MoSi4W (No. 3), +1.5% biaxial strain in the (001) plane; r²SCAN (remark: doubtful: so small a gap may close between the k-points); computed band gap E_g 0.03 eV
IrCo3Si4 (R3), +2% uniaxial strain along [0001], other dimensions held; r²SCANh; computed band gap E_g 0.00 eV
Ga2ScN3 (P63mc), on the lattice of Ga2AlN3; GGA-PBE; computed band gap E_g 2.74 eV
GaInO6Sc2 (No. 187); RPBE; computed band gap E_g 2.39 eV
Si2WZr (No. 47); LDA; computed band gap E_g 0.00 eV
In4PAs3 (R3m), -1.2% uniaxial strain along [11-20]; LDA; computed band gap E_g 0.00 eV
Al2InSb3 (No. 156), +1% uniaxial strain along [0001], other dimensions held; GW (G0W0@PBE) (remark: doubtful: the step to a band edge, which was taken from another method's bands, may not hold here); computed band gap E_g 1.11 eV
IrO5W (No. 38), -0.8% biaxial strain in the (001) plane; r²SCAN; computed band gap E_g 0.00 eV